DFT results

Task: estimate the PBEsol result for BaBiCaO6Sn in No. 216.
Answer: volume 14.9 Å³/atom

Task: estimate the SevenNet-l3i5 (machine-learned potential) result for Ba3ZnP2O in P4/mmm.
Answer: volume 31.2 Å³/atom

Task: estimate the MACE-MPA-0 (machine-learned potential) result for V4W3 in No. 166.
Answer: shear modulus (Hill average) 73.17 GPa, Young's modulus (Hill average) 201.4 GPa, elastic constant C11 359.0 GPa, elastic constant C12 212.9 GPa, elastic constant C13 234.0 GPa and elastic constant C33 364.4 GPa

Task: estimate the PBEsol result for Co8Pt in I4/mmm (+0.5% uniaxial strain along [110]).
Answer: volume 11.0 Å³/atom

Q: What does r²SCAN give for CdHg5S2Te4 in No. 156?
A: The bulk modulus is 43 GPa.

Task: estimate the PBEsol result for AgAu2In in No. 139.
Answer: bulk modulus 128 GPa

Q: What does r²SCAN+D3(BJ) give for As2F2O6Ti in No. 164?
A: The theoretical smallest direct gap is 2.913 eV.

Task: estimate the PBEsol result for Mo2As3 in C2/m (-2% uniaxial strain along [001]).
Answer: volume 16.7 Å³/atom